DFT results

- Hf4 S1 Se1 Te6 (space group Pm), indium atom occupying a hafnium lattice site (site 2 of 4), dopant: In, 12.5%: HSE06+D3(BJ) calculated HOMO-LUMO energy gap ΔE$_{HL}$ 0.000 eV
- stannite Cu2HgGeS4 (space group I-42m), Sn substituting for Hg, 1 in 4: GGA-PBEsol calculated HOMO-LUMO energy gap ΔE$_{HL}$ 0.000 eV